Computed values

Compound & Symmetry & System & Method & Remark & Substitution energy E_sub [eV] \\
\hline
Sr2Ta2O7 & Cmcm & K substituting for Sr (12-fold site), 1 in 8 & r2SCAN meta-GGA & - & 4.93 \\
Sn4AsTe7 & P-3m1 & P substituting for Te (site 4 of 4), 1 in 21 & r²SCAN+rVV10 & - & 0.70 \\
orthorhombic CdHgS2 & No. 33 & P replacing S (site 2 of 2), 1-in-16 replacement & r²SCAN+SOC & doubtful: it includes the strain energy of another functional's geometry & 2.02 \\
MoSi2-type Ti2Pd & - & Re replacing Ti, 1-in-18 replacement & HSE06 hybrid DFT & - & 0.81 \\
Zr3Al2O & P4132 & N substituting for O, 1 in 4 & WC & doubtful: it includes the strain energy of another functional's geometry & 1.63 \\
Ta2MoSi2 & P4/mbm & Al substituting for Si, 1 in 12 & PET-MAD-S 1.6 (machine-learned potential) & - & 0.72 \\
rhombohedral Ru2FeAl & No. 166 & Mn replacing Fe, 1-in-8 replacement & r2SCAN meta-GGA & doubtful: it includes the strain energy of another functional's geometry & -0.45 \\
A15 Nb3Te & - & P replacing Te, 1-in-8 replacement & HSE06 hybrid DFT & - & -0.88 \\
rhombohedral GeAs2Te4 & No. 166 & Cl replacing Te (6-fold site), 1-in-16 replacement & r²SCAN+rVV10 & - & -0.38 \\
tetragonal HfCu2Si2 & No. 139 & Pb replacing Si, 1-in-10 replacement & HSE06 hybrid DFT & - & 2.60 \\
orthorhombic Ti3Ta2NbRu6 & No. 42 & vanadium replacing Ti (site 3 of 3), 1-in-6 replacement & r2SCAN meta-GGA & - & 1.03 \\
trigonal MgCd3Se2Te2 & No. 156 & Cl replacing Se (site 1 of 4), 1-in-12 replacement & WC & doubtful: it includes the strain energy of another functional's geometry & 0.54 \\
YInO3 & Pnma & Hg substituting for In, 1 in 8 & DFT (PBEsol) & - & 4.49 \\
tetragonal yttrium disilicide & - & La replacing Y, 1-in-10 replacement & r2SCAN meta-GGA & - & -0.25 \\
AgCu2PS4 & Pmn21 & Au substituting for P, 1 in 4 & optB88-vdW & doubtful: it includes the strain energy of another functional's geometry & 2.63 \\
β-gallium selenide & - & Ge replacing Se, 1-in-16 replacement & HSE06 hybrid DFT & doubtful: it includes the strain energy of another functional's geometry & 3.05 \\
cubic TiTaWAl & No. 216 & Sc replacing Ti, 1-in-8 replacement & DFT (PBEsol) & - & 0.27 \\
rhombohedral MgLa2GeO6 & No. 148 & Ba replacing La, 1-in-6 replacement & DFT (PBEsol) & - & 3.84 \\
monoclinic Fe3ZnSb8 & No. 10 & Si replacing Sb (site 2 of 4), 1-in-16 replacement & r2SCAN meta-GGA & doubtful & 0.67 \\
orthorhombic YNi3Zn2 & No. 65 & Hf replacing Y, 1-in-6 replacement & HSE06 hybrid DFT & - & 0.69 \\
TaMoN & P4/nmm & Ca substituting for Ta, 1 in 8 & WC & doubtful: it includes the strain energy of another functional's geometry & 0.27 \\
La2O & P4/mmm & N substituting for O, 1 in 8 & SevenNet-l3i5 (machine-learned potential) & - & 3.07 \\
L12 Fe3Pt & - & W replacing Pt, 1-in-8 replacement & PET-OMat-S (machine-learned potential) & - & 1.44 \\
trigonal Pt5S2Se3Te5 & No. 156 & P replacing Te (site 4 of 5), 1-in-15 replacement & HSE06+D3(BJ) & - & 0.46 \\
In2BP3 & I-4m2 & Fe substituting for In, 1 in 10 & mBEEF & doubtful: it includes the strain energy of another functional's geometry & 0.28 \\
chalcopyrite CuGaTe2 & I-42d & Sb substituting for Cu, 1 in 8 & DFT (PBEsol) & doubtful & 2.78 \\
FeSi & Pm-3m & In substituting for Fe, 1 in 16 & rSCAN & doubtful: it includes the strain energy of another functional's geometry & 6.55 \\
cubic barium zirconate & - & Cs replacing Ba, 1-in-8 replacement & PET-MAD-S 1.6+D3(BJ) (machine-learned potential) & - & 3.88 \\
rhombohedral Zr6NbC7 & No. 166 & Hf replacing Zr (site 1 of 3), 1-in-18 replacement & SG4 & doubtful: it includes the strain energy of another functional's geometry & -0.19 \\
tetragonal AgAl5 & No. 123 & Sn replacing Al (site 1 of 3), 1-in-20 replacement & DFT-LDA & doubtful: it includes the strain energy of another functional's geometry & 0.70 \\
monoclinic Hf2SnSSe5 & No. 8 & Bi replacing Se (site 3 of 3), 1-in-30 replacement & optB88-vdW & doubtful: it includes the strain energy of another functional's geometry & 1.14 \\
monoclinic silver carbonate & - & Sn replacing Ag, 1-in-12 replacement & MS-B86bl & doubtful: it includes the strain energy of another functional's geometry & -0.71 \\